* Ge1 Hf1 S8 Si2 (space group Cmm2, no. 35): GGA-PBEsol ΔE_f -0.55 eV atom⁻¹
* Au2 Ge2 La1 (space group I4/mmm, no. 139): r²SCAN ΔE_f -0.65 eV atom⁻¹
* HfZrSe2Te2 (space group P-3m1), -1% biaxial strain in the (0001) plane: optB88-vdW N(E) within ~0.2 eV of E_F 0.275 states/eV per atom, strain energy 2.122 meV atom⁻¹, half-trace of the in-plane stress tensor (compression negative) -1.104 GPa
* Ba1 In1 Pt1 Zn1 (space group R3m, no. 160), -0.75% uniaxial strain along [0001]: GGA-PBEsol V/N 25.7 Å³/atom
* Hf2Ag (space group I4/mmm): PET-OMAD-S (machine-learned potential) ΔE_f -0.13 eV atom⁻¹
* Cd1 Mg3 O2 S2 (space group C2, no. 5): r²SCAN (remark: doubtful) hole eff. mass (directional harmonic avg.) 3.286 m_e
* Ca3Zn2Ga (space group P4/mmm), +1% biaxial strain in the (100) plane: r²SCAN V/N 24.6 Å³/atom
* Ca1 Sc1 Se2 (space group P4/mmm, no. 123): GGA-PBEsol ΔE_f -1.78 eV atom⁻¹
* Ba3 Nb2 O9 Sr1 (space group P-3m1, no. 164), +2.4% biaxial strain in the (0001) plane, other dimensions held: GGA-PBEsol theoretical minimum direct band gap 2.956 eV
* Mg2ZnCdSe4 (space group I-4): SCAN+rVV10 ΔE_f -1.06 eV atom⁻¹
* Cu4 Mo1 (space group R-3m, no. 166): r²SCAN ΔE_f 0.19 eV atom⁻¹
* Cu2 S1 Te2 (space group C2/m, no. 12), +1.5% biaxial strain in the (001) plane: HSE N(E) within ~0.2 eV of E_F 0.276 states/eV per atom, strain energy 1.680 meV atom⁻¹, half-trace of the in-plane stress tensor (compression negative) 0.707 GPa
* Cu1 Nb2 O1 S5 (space group P1, no. 1), +1.5% uniaxial strain along [010]: r²SCAN theoretical VBM–CBM gap 0.00 eV
* Br1 Cs4 I1 O1 (space group I4mm, no. 107): MACE-MPA-0 (machine-learned potential) ΔE_f -1.49 eV atom⁻¹
* aluminium orthovanadate (space group Fd-3m, no. 227): GGA-PBEsol V/N 10.9 Å³/atom
* Cs2NaNbSe4 (space group I-42m): LDA+SOC V/N 31.8 Å³/atom
* Al1 As2 Ga1 In1 P1 (space group Cm, no. 8): HSE ΔE_f -0.45 eV atom⁻¹
* Mg1 Ru1 Te1 (space group F-43m, no. 216): PET-MAD-S 1.6 (machine-learned potential) (remark: without LO-TO splitting) maximum zone-center phonon frequency (no LO-TO splitting) 247 cm-1
* Mo1 S1 Se1 (space group Cm, no. 8): r²SCAN+SOC (remark: doubtful: it includes the strain energy of another functional's geometry) ΔE_f -0.87 eV atom⁻¹
* Ce4 Ge3 Mn4 Si1 (space group I4mm, no. 107), at 20 GPa: SG4 N(E) within ~0.4 eV of E_F 1.605 states/eV per atom
* Ba2AlNbO6 (space group Fm-3m), +3% uniaxial strain along [111]: GGA-PBEsol V/N 12.7 Å³/atom
* Ru1 Ta3 W2 (space group P3m1, no. 156): GGA-PBEsol resistivity–mean free path product in the basal plane 10.98 10⁻¹⁶ Ω m², ρλ figure of merit for c-axis transport 11.80 10⁻¹⁶ Ω m², Poisson's ratio (Voigt–Reuss–Hill average) 0.309, polycrystalline longitudinal sound velocity 4.940 km s⁻¹, polycrystalline shear wave velocity 2.596 km s⁻¹, θ_D^el 342.0 K
* Pd2AuCu3 (space group P4/mmm): DFT-LDA N(E) within ~0.2 eV of E_F 0.261 states/eV per atom
* Cu2 Hf1 Sc3 (space group P4/mmm, no. 123): SG4 V/N 18.6 Å³/atom